Calculated properties

NiCp adsorbed on Al/Ni-terminated NiAl(110) precovered with 2.4 Ni(Cp) per nm², in-plane cell area 1.64 nm²
functional: rev-vdW-DF2
shortest nickel-nickel bond from adsorbate to surface: 2.37 angstrom
shortest Ni-Al distance (adsorbate Ni, surface Al): 2.45 angstrom
max. Ni-C bond length (adsorbate): 2.12 angstrom
length of the C–C bond in the adsorbed state: 1.43 angstrom

NiO(Me-amd) on Ni(111), Me-amd: N,N'-dimethylacetamidinate
functional: rev-vdW-DF2
shortest nickel-nickel bond from adsorbate to surface: 2.30 angstrom
shortest C-Ni distance (adsorbate C, surface Ni): 2.24 angstrom
shortest N-Ni distance (adsorbate N, surface Ni): 1.94 angstrom
shortest O-Ni distance (adsorbate O, surface Ni): 1.89 angstrom
Ni–N bond length in the adsorbate: 1.84 angstrom
max. C-N bond length (adsorbate): 1.48 angstrom